{"compound": "Ti2LaBaO6", "space_group": "P4/mmm", "system": "at a pressure of 5 GPa", "method": "PBEsol+DMFT", "maximum long-time d-shell magnetic moment in the paramagnetic phase [μB]": 0.175, "largest instantaneous d-shell magnetic moment [μB]": 1.259, "quasiparticle mass renormalisation": 1.357}
{"compound": "ZrNaPO5", "space_group": "C2/c", "system": "(001)-plane biaxial strain: +3.6%", "method": "r2SCAN meta-GGA", "maximum first-shell bond length around phosphorus [Å]": 1.549, "strain component in the direction normal to (001) [%]": -2.573}